Task: estimate the HISS result for extra O atom at an interstitial site near the amorphous HfO2/amorphous InGaZnO4 interface (0.5 Å into the amorphous HfO2 from interface 1, bonded to 1 O + 1 Zn at charge +2, bonded to 1 Hf + 1 In + 1 Zn at charge -2) (remark: one site in one model; its depth differs with its charge; the same calculation in HSE06 missed its lab check).
Answer: effective correlation energy U (charge 0) 1.44 eV

Q: What does PBEsol ΔSCF on r2SCAN+rVV10 geometries give for a C atom (bonded to 2 H and 2 C; one of 2 alike) of intact adsorbed Ru(EtCp)2 on Ru(0001) with one hcp-bound O atom per four top-layer Ru atoms (2×2 periodicity) (adsorption density 0.99 nm⁻²) (remark: not checked against measurements)?
A: The core-level C 1s binding-energy shift (relative to C bonded to 2 H and 2 C in gaseous Ru(EtCp)2, after adding the adsorbate-free surface's work function) is -0.31 eV.

Task: estimate the r2SCAN-D4/SMD//B3LYP-D4 result for Si-C cleavage by HF(aq) in Si(OH)3-CH2SiH3 (cluster model for SiC or SiCO) (3 extra explicit H2O, [etchant] = 1 M, direct, adduct-free alternative to the lowest pathway found) (remark: this method missed its lab check).
Answer: Gibbs energy barrier at 25 °C (largest rise from the reactants or any minimum reached first) 151.0 kJ/mol

Task: estimate the transition-state theory on RPBE//r2SCAN+rVV10 result for the reaction O-Hf(C5H5)(NMe2)2* + H2O → O-Hf(C5H5)(NMe2)(OH)* + HNMe2 (co-reactant's ligand exchange; following O-H* + HfCp(NMe2)3 → O-Hf(C5H5)(NMe2)2* + HNMe2; the grafted Hf is bonded to two O and one OH of the surface) on hydroxylated HfO2 (monoclinic) (001), 7.6 bridging OH/nm^2 (in-plane supercell area 1.06 nm²) (remark: r2SCAN+rVV10 missed its lab check on barriers; a higher saddle may lie on the way; the barrier may be largely the molecule's release from another site).
Answer: log10 of the rate of crossing the barrier in s⁻¹ (from the gas at 1 Torr, per free site, 100 °C) -9.4, log10 of the rate of crossing the barrier in s⁻¹ (from the gas at 1 Torr, per free site, 200 °C) -7.0, log10 of the rate of crossing the barrier in s⁻¹ (from the gas at 1 Torr, per free site, 300 °C) -5.5 and log10 of the rate of crossing the barrier in s⁻¹ (from the gas at 1 Torr, per free site, 400 °C) -4.4

Task: estimate the r2SCAN+rVV10 result for the reaction Ru(tmm)(CO)3 → C7H5O3Ru* + H* (by C-H scission; Ru(tmm)(CO)3 = tricarbonyl(trimethylenemethane)ruthenium) at a full inhibitor layer of acetylacetone (enol) (bound by Hacac → C5H7O2* + ½ H2; 2.7 per nm²), less one molecule per cell, on bare Co(0001) (1.47 nm² cell) (remark: not checked against measurements; no path to this product was searched; the inhibitors move aside, over an unknown barrier).
Answer: reaction energy (from the separated reactants to the adsorbed products) -1.93 eV

Task: estimate the r2SCAN+rVV10 result for N,N'-dimethylacetamidine adsorbed on hydroxylated α-Al2O3(0001), with 15.3 bridging OH per nm² (associative (non-dissociative) adsorption at 0.73 nm⁻²).
Answer: deformation energy of the surface 0.15 eV, deformation energy of the adsorbate 0.17 eV, interaction energy of the deformed adsorbate and surface -1.22 eV and nonlocal dispersion term of the adsorption energy -0.34 eV

Task: estimate the PBEsol ΔSCF on r2SCAN+rVV10 geometries result for a Si atom (in Cl4H2NSi2; bonded to N, Cl and Si, and to N of the surface) of the adsorbed product of the step N-Si(SiCl3)Cl2* + NH3 → N-Si(SiCl3)Cl(NH2)* + HCl (earlier: Si2Cl6 binds at N-H and loses Cl as HCl; SiCl3 = trichlorosilyl) on NH2- and NH-covered beta-phase Si3N4(0001) (6.0 and 6.0 per nm², respectively) (adsorption density 0.67 nm⁻²) (remark: its lab check passed, but had no case like this; the product may have lower forms).
Answer: core-level Si 2p3/2 binding energy (from the vacuum level of the adsorbate-free surface, calibrated to one measured line) 105.65 eV and core-level Si 2p3/2 binding-energy shift (relative to the substrate's own line) 1.10 eV

Task: estimate the RPBE on rescaled r2SCAN geometries result for O trapped at a vacancy in Al (space group Fm-3m) (O next to 3 Al) (remark: not checked against measurements).
Answer: binding energy of interstitial O to the vacancy (positive if they attract, without zero-point energy) 0.12 eV and binding energy of interstitial O to the vacancy (positive if they attract, with zero-point energy from r2SCAN) 0.12 eV

Q: What does RPBE//r2SCAN+rVV10 give for the reaction HexSH → SH* + C6H13* (HexSH = hexanethiol) on clean TiN(100) (in-plane cell area 1.16 nm²) (remark: r2SCAN+rVV10 missed its lab check on barriers; crowded by its periodic images)?
A: The activation barrier (from the adsorbed state) is 0.95 eV and the transition-state energy (relative to the separated reactants) is 1.26 eV.

Q: What does r2SCAN+rVV10 give for antipolar Pbca Hf0.5Zr0.5O2 co-doped with 6.25% Gd and 3.12% Ti on the cation sublattice and charge-compensated by 1.56% vacancies on the O sublattice (no applied stress, one SQS realization with cell contents Zr15Hf14Gd2TiO63)?
A: The effective coordination number of Gd is 6.8, the mean bond length of Gd is 2.298 Å, the effective coordination number of Hf is 6.6, the mean bond length of Hf is 2.128 Å, the effective coordination number of Zr is 6.7 and the mean bond length of Zr is 2.145 Å.

Task: estimate the ωB97X-D3(BJ) result for gaseous Mg(NEt2)(OH)⁻ (doublet, anion of: (diethylamido)(hydroxo)magnesium).
Answer: zero-point energy 4.076 eV

Task: estimate the rev-vdW-DF2 result for the band of the rock of GeH3 bonded to Ge (2 modes per cell) at the reacting site after the step GeH4(g) → GeH3* + H* (at two bonded surface atoms (bare Ge and bare Ge)) on otherwise H-covered Ge(110) (1.4 nm² cell) (remark: not checked against measurements; the product may have lower forms).
Answer: infrared intensity (per cell, field normal to the surface) 1.2 km/mol